DFT results

Ni2La2O5 in C2/c, no. 15 was studied in r2SCAN+U, where its density equals 6.89 g/cm³ and its energy above competing phases equals 92 meV/atom.

Within PBEsol with the coupling to phonons, RhNbP in Pnma, no. 62 is found to have a Sommerfeld coefficient γ of 8.96 mJ/(mol K²).

BiMg3Sb in P3m1, no. 156 was studied in DFT-r2SCAN, where its formation energy equals -0.40 eV/atom.

Ag2S3 in Fdd2, no. 43 was studied in DFT-r2SCAN, where its bulk modulus equals 25 GPa.

Within DFT-r2SCAN, CaGd4O7 in C2/m is found to have a shear modulus of 51 GPa and a Young's modulus of 134 GPa.

SrO3 in Aea2, no. 41 was studied in Boltzmann equation in r2SCAN, where its share of the lattice thermal conductivity that is tunnelling between modes at 300 K by the Boltzmann equation in r2SCAN equals 11.37 %, its ratio of the best direction's lattice thermal conductivity to the worst's at 300 K by the Boltzmann equation in r2SCAN equals 1.20, its lattice thermal conductivity in its worst direction at 300 K by the Boltzmann equation in r2SCAN equals 2.20 W/(m K), its mean width of the phonons, as a share of their frequency, at 300 K by the Boltzmann equation in r2SCAN equals 7.72 % and its mean lattice thermal conductivity in r2SCAN at 300 K equals 2.45 W/(m K).

In4NiLa in Cmcm, no. 63 was studied in DFT-r2SCAN, where its phonon-limited resistivity at 300 K equals 23.1 μΩ cm.

Al3PtY4 in Pmm2, no. 25 was studied in DFT-r2SCAN, where its formation energy equals -0.69 eV/atom.

Y2NiMnO6 in P21/c was studied in r2SCAN+U, where its lowest optical vibration at Γ equals 109 cm⁻¹.

Within r2SCAN+DMFT at 600 K with a fixed double counting, paramagnetic, with an assumed rate for phonons, YFe5B2 in Immm is found to have a resistivity at 600 K by DMFT of 89 μΩ cm and a paramagnet's Seebeck coefficient at 600 K by DMFT of 0.0 μV/K.

Within HSE06+D3, ZrSe2 in P-3m1, no. 164 is found to have a computed band gap of 0.54 eV. In the lab, it shows a band gap of 1.2 eV.

Al2MgS4 in Fd-3m, no. 227 (species: H2O) was studied in DFT-r2SCAN, where its energy given off on taking up H2O equals 1.38 eV per molecule and its mass that the first step takes up as H2O equals 26.2 %.

Al2Ge2O7 in C2/c was studied in DFT-HSE06, where its static dielectric constant equals 7.2.

Within r2SCAN+rVV10, AlCdSbSe (01-18) in R3m, no. 160 is found to have a surface energy of 0.64 J/m2.

Cu2MgSnTe4 in I-42m was studied in DFT-HSE06, where its formation energy equals -0.45 eV/atom.

AlGa2N3 in Imm2, no. 44 was studied in Boltzmann equation in r2SCAN, where its share of the lattice thermal conductivity that is tunnelling between modes at 300 K by the Boltzmann equation in r2SCAN equals 0.07 %, its ratio of the best direction's lattice thermal conductivity to the worst's at 300 K by the Boltzmann equation in r2SCAN equals 1.31, its lattice thermal conductivity in its worst direction at 300 K by the Boltzmann equation in r2SCAN equals 114.26 W/(m K), its mean width of the phonons, as a share of their frequency, at 300 K by the Boltzmann equation in r2SCAN equals 0.33 % and its mean lattice thermal conductivity at 300 K by the Boltzmann equation in r2SCAN equals 127.03 W/(m K).

Al2Cu3Sc in P63/mmc, no. 194 was studied in DFT-r2SCAN, where its volume equals 14.5 Å³/atom.

Within r2SCAN's bands fitted to HSE06's (with spin-orbit coupling), Cs2P2S6 in Immm, no. 71 is found to have a band gap of the bands used, in HSE06 with spin-orbit coupling of 2.91 eV.

HfTaC2 in R-3m was studied in DFT-r2SCAN, where its density equals 13.55 g/cm³, its energy above competing phases equals 19 meV/atom, its cohesive energy equals 8.30 eV/atom and its states at Fermi level equals 0.20 per eV per atom. In the lab, Ta0.5Hf0.5C (alloy, rock salt, Fm-3m) shows a density of 13.6 g/cm³ (X-ray diffraction).

Within DFT-r2SCAN, ThRh3C in Pm-3m is found to have a formation energy of -0.44 eV/atom.

SiTeS in C2/m, no. 12 (temperature: 600, bands: hse06, doping: 19) was studied in r2SCAN's bands fitted to HSE06's (with spin-orbit coupling), where its band gap of the bands used, in HSE06 with spin-orbit coupling, negative for an overlap equals 2.47 eV.

Zn3SbI2Cl in Pm, no. 6 was studied in DFT-HSE06, where its computed least direct gap equals 1.57 eV.

CaPbZr2O6 in P1 was studied in DFT-r2SCAN, where its bulk modulus equals 144 GPa.

Al2Se3 in R-3m, no. 166 was studied in HSE06+D3, where its net magnetic moment equals 0.00 μB/atom.